First-principles data

cubic Sr3GaO (Pm-3m), (210) facet | DFT-r2SCAN | surface energy 0.71 J/m2
TmAgW2O8 (P2/c), (111) surface | DFT-r2SCAN (remark: perhaps lowered by a distortion) | surface energy 0.61 J/m2
Fe3Ga4Si (P-1), (010) surface | DFT-r2SCAN | surface energy 1.09 J/m2
tetragonal Ni14ZnSi (I4/mmm), (111) facet | DFT-r2SCAN | surface energy 1.98 J/m2